- bare copper(111), reaction Ru(PhEt)(Et-chd) → Ru(PhEt)* + Et-chd* (Ru(PhEt)(Et-chd) = (1-ethyl-1,4-cyclohexadiene)(ethylbenzene)ruthenium) at a full inhibitor layer of pyridine (bound by pyridine → C5H4N* + ½ H2; 4.7 per nm²), less one molecule per cell,, 1.48 nm² periodic slab, gas held at 10 Pa: transition-state theory on rev-vdW-DF2//r2SCAN+rVV10 (remark: not checked against measurements; a by-product's leaving isn't counted; a higher saddle may lie on the way; a spectator ligand has slipped on or left its metal; from a constrained structure, not a true saddle; the inhibitors move aside, over an unknown barrier; with estimated vibrations) base-10 logarithm of the per-site net rate in s⁻¹ at 150 °C, assuming no competing reactions -32.7, base-10 logarithm of the per-site net rate in s⁻¹ at 250 °C, assuming no competing reactions -26.3, base-10 logarithm of the per-site net rate in s⁻¹ at 350 °C, assuming no competing reactions -22.0
- TiN(111) ending in a complete oxygen layer at the would-be nitrogen sites, with every third O atom bonded to H, reaction O-H* + HfCl4 → O-HfCl3* + HCl at a full inhibitor layer of 3-hexyne (bound by hexyne + H* → C6H11*; 3.1 per nm²), less one molecule per cell,, 1.62 nm² periodic slab, gas held at 10 Pa: transition-state theory on optB88-vdW//r2SCAN+rVV10 (remark: not checked against measurements; the top may be a constrained point on the way into the layer; with estimated vibrations) base-10 logarithm of the per-site net rate in s⁻¹ at 150 °C, assuming no competing reactions -0.5, base-10 logarithm of the per-site net rate in s⁻¹ at 250 °C, assuming no competing reactions -0.7, base-10 logarithm of the per-site net rate in s⁻¹ at 350 °C, assuming no competing reactions -0.9